First-principles data

Compound & Space group & System & Theory & Remark & Result \\
\hline
TiSi & Pnma & Sb impurity, rich limits set by the pure elements or spontaneous vacancies, ignoring other compounds & RPBE on r2SCAN geometries & the same calculation in r2SCAN missed its lab check & equilibrium activation energy for diffusion by the Si vacancy mechanism, relative to its most stable site (Ti-rich limit) 3.66 eV; Q (V_Si mechanism, equilibrium, Si-rich, from the most stable site) 5.14 eV \\
IrSi & Pnma & Ag impurity, rich limits set by the pure elements or spontaneous vacancies, ignoring other compounds & PBEsol on r2SCAN geometries & the same calculation in r2SCAN missed its lab check & equilibrium activation energy for diffusion by the Si vacancy mechanism, relative to its most stable site (Ir-rich limit) 3.52 eV; Q (V_Si mechanism, equilibrium, Si-rich, from the most stable site) 7.89 eV \\
RuSi & Pm3̄m & Ti impurity, rich limits set by the pure elements or spontaneous vacancies, ignoring other compounds & r²SCAN & this method missed its lab check & equilibrium activation energy for diffusion by the Si vacancy mechanism, relative to its most stable site (Ru-rich limit) 4.04 eV; Q (V_Si mechanism, equilibrium, Si-rich, from the most stable site) 4.31 eV \\